{"formula": "Rh₂AlGe₂ (rhodium aluminum germanide)", "sg": "P3̄m1", "xc": "r2SCAN", "electron mean free path–resistivity product λρ_0 [10⁻¹⁶ Ω m²]": 18.6, "ρ × λ (best axis) [10⁻¹⁶ Ω m²]": 16.3, "ρλ figure of merit along the least favorable axis [10⁻¹⁶ Ω m²]": 25.9, "degree of current spin polarization (negative when minority-spin dominated) [%]": 0.00}